* CdSiP₂ (cadmium silicon diphosphide) in No. 122: PET-OMAD-S (machine-learned potential) bulk modulus B 81 GPa [expt.: bulk modulus 97 GPa (chalcopyrite)]